DFT results

- MgYCu2 in P6_3/mmc, no. 194: GGA-PBEsol formation energy -0.20 eV/atom
- AuCu3Sn4 in P-3m1, no. 164: SCAN density of states within about 0.2 eV of the Fermi level 0.308 states/eV per atom
- Pd4NiAuSn2 in Pmmm, no. 47: HISS density of states within about 0.2 eV of the Fermi level 0.284 states/eV per atom
- PrNiSi in I41md: GGA-PBEsol volume 18.3 Å³/atom